Simulation summary

SevenNet-0 (machine-learned potential) run on CuAu-ordered Ga2PAs (P-4m2), -2% biaxial strain in the (001) plane finished: lowest Γ-point phonon frequency excluding acoustic modes (imaginary reported as negative) = 96.63 cm-1
r²SCAN+rVV10 run on Ag2HN (R3m, No. 160) (remark: doubtful: it includes the strain energy of another functional's geometry) finished: E_form = 0.61 eV atom⁻¹
r²SCAN run on CoCu (R-3m, No. 166) (remark: doubtful: it includes the strain energy of another functional's geometry) finished: E_form = 0.11 eV atom⁻¹
r²SCAN run on ScNbSe6, sheet (remark: doubtful) finished: N(E) within ~0.2 eV of E_F = 0.225 states/eV per atom